According to DFT-r2SCAN, CuAuO2 in P63/mmc has a small-sphere absorption in water over the 400–700 nm range of 20 μm²/μm³ and a small-sphere absorption in water over the 700–1350 nm range of 13 μm²/μm³.

At the DFT-r2SCAN level, BaSrAgGe3 in Fmmm shows a small-sphere absorption in water over the 400–700 nm range of 13 μm²/μm³ and a small-sphere absorption in water over the 700–1350 nm range of 5.4 μm²/μm³.